First-principles data

compound	symmetry	system	method	remark	result
SnS2	-	2D form	HSEsol	-	VBM depth below vacuum 7.38 eV
PbSiSn2	R3m	-	DFT-PBEsol	-	near-Fermi-level density of states (DOS, window half-width ≈ 0.4 eV) 0.197 states/eV per atom
Cr2Se2Te	-	2D form, double layer, interlayer rotation 180°, Te at the Cr top site	rev-vdW-DF2	-	cell parameter a 3.663 angstrom; average nearest-neighbor distance 2.581 angstrom; separation of the outermost nuclei along the surface normal 15.43 angstrom; distance between the centres of the two layers 9.319 angstrom
NaAlS2	P3m1	-	DFT-PBE	-	highest zone-center phonon frequency of the computed cell 586.8 cm-1
LaScAg2O4	No. 10	(1,1) superlattice	DFT-PBE	-	theoretical bandgap energy 2.45 eV
CoPtGeSi	P4mm	-	DFT-PBE	doubtful	near-Fermi-level density of states (DOS, window half-width ≈ 0.4 eV) 0.527 states/eV per atom
VTeSe	-	2D form, double layer, interlayer rotation 180°, Se at the V top site	vdW-DF	doubtful	near-Fermi-level density of states (DOS, window half-width ≈ 0.2 eV) 0.265 states/eV per atom; spin polarisation near the Fermi level -28.84 %
SrCaScReO6	No. 166	(2,2) superlattice	DFT (r2SCAN)	-	near-Fermi-level density of states (DOS, window half-width ≈ 0.4 eV) 0.411 states/eV per atom
La2Te2BrCl	No. 26	(1,1) superlattice	DFT-PBE	-	ρ 6.033 g/cc; average nearest-neighbor distance 3.143 angstrom; cell parameter a 4.563 angstrom; unit-cell parameter b 9.605 angstrom; lattice constant c 8.143 angstrom; average distance d_avg from Cl to the 12 nearest atoms 3.471 angstrom
Ni3Sn2Bi2	No. 8	-	DFT-PBEsol	-	average distance d_avg from Bi to the 5 nearest atoms 2.732 angstrom
Bi2Se2Te	-	2D form, bilayer, parallel stacking, Se over Te	LAK	-	VBM depth below vacuum 5.70 eV
CdMnS2	No. 156	-	DFT-PBE	-	enthalpy of formation -0.57 eV/atom
TiWV2O8	No. 3	(2,2) superlattice	DFT (r2SCAN)	-	average distance d_avg from Ti to the 6 nearest atoms 1.976 angstrom; average distance d_avg from W to the 6 nearest atoms 1.939 angstrom
ZrCl	-	2D form, bilayer, parallel stacking, Cl over Zr	PBE+D2	-	vacuum work function 3.89 eV
Ge4S2TeSe	Pm	1 + 1 superlattice	DFT (LDA)	doubtful: it includes the strain energy of another functional's geometry	enthalpy of formation -0.18 eV/atom
IrPtCo2Si4	No. 6	(1,1) superlattice	DFT (r2SCAN)	-	theoretical bandgap energy 0.00 eV